monoclinic HfO$_{2}$, nearest-neighbor C$_{O}$–Mg$_{Hf}$ pair, charge 0, spin 1, on the O site with 3 Hf at a mean 2.08 Å, about C1 symmetry, nucleus: O with 3 Hf at 2.13 to 2.18 Å and 1 Mg at 2.29 Å, 2.68 Å from the atom with the most spin | DD-PBE0 on HSE06 geometries (remark: the ground state is unsure) | ¹⁷O isotropic hyperfine coupling constant: -11.2 MHz | anisotropic part b of the ¹⁷O hyperfine interaction (A∥ = a$_{iso}$ + 2b): -2.71 MHz | quadrupolar coupling constant χ of oxygen-17: 0.96 MHz | spin-up minus spin-down electron count in the atom's Voronoi cell: 0.042 electrons
amorphous Al$_{2}$O$_{3}$ (7.2 F nm⁻²), ligand transfer F* + Al(C2H5)3 → C2H5* + AlF(C2H5)2, which hands C2H5 to a top Al atom (originally bonded to 2 O and 2 F), surface unit cell of 1.11 nm² | transition-state theory on r²SCAN+rVV10 (remark: this method missed its lab check on barriers; a higher saddle may lie on the way; one patch of a glass that a learned potential made; the products lie above the transition state; the surface is metastable, as it has a lower form) | lg(k/s⁻¹) at 150 °C, reactant already adsorbed: 5.5 | lg(k/s⁻¹) at 250 °C, reactant already adsorbed: 6.8 | lg(k/s⁻¹) at 350 °C, reactant already adsorbed: 7.7